[LDA] monoclinic S₄Sb₆Te₅ (Cm), sheet, 2 ML (remark: doubtful): ionization potential = 5.1 eV
[r2SCAN] monoclinic Bi₂NaO₆Ru (P2₁/c), (001) face, 16.0 Å slab (remark: not the ground state): ionization potential = 4.5 eV
[PBEsol+D3(BJ)] monoclinic AsCdSbSn (Cc), (010) face, 17.9 Å slab: ionization potential = 4.7 eV
[r2SCAN+rVV10] orthorhombic AsBa₄Br₅ (Immm), (100) face, 4.9 Å slab: ionization potential = 3.8 eV
[vdW-DF-cx] monoclinic Ge₅Sn (P2₁/m), (010) face, H-capped slab of thickness 6.2 Å: ionization potential = 4.6 eV
[HISS] monoclinic ClF₂GeRb (P2₁/m), (010) face, 18.0 Å slab: ionization potential = 6.9 eV
[HSE06] hexagonal AuPSr (P6₃/mmc), (112̄0) face, 4.3 Å slab: ionization potential = 3.8 eV
[HSE12] MgO₄Zn₃, (100) film, roughly 11 Å in thickness, outermost Zn sites occupied by Cd: ionization potential = 4.1 eV
[r2SCAN] tetragonal CrNa₂O₄ (I4̄2m), (100) face, 13.8 Å slab: ionization potential = 6.9 eV
[PBEsol] monoclinic CaF₆Ti (C2/m), (100) face, 12.3 Å slab: ionization potential = 9.2 eV
[HISS] trigonal S₂TeZn₃ (P3m1), (112̄0) face, 7.9 Å slab: ionization potential = 6.3 eV
[r2SCAN] monoclinic GaIn₃PSb₃ (Cm), (010) face, 6.6 Å slab: ionization potential = 5.0 eV
[optB88-vdW] orthorhombic CrLaS₃ (Pnma), (001) face, 13.0 Å slab: ionization potential = 4.6 eV
[HSE03] Br₂SeSr₂, Te incorporated on the Br sublattice in a sheet, 1 in every 14 substituted: ionization potential = 6.7 eV
[HSE06] cubic CoH₆Rb₃ (Fm3̄m), (110) face, 11.9 Å slab: ionization potential = 4.2 eV
[HSE06+D3] rhombohedral In₂S₂Se (R3̄m), sheet, 2 ML (remark: doubtful: the cells may differ in a second way, such as a distortion that only some of them made, so their differences needn't come from the stated change): ionization potential = 6.9 eV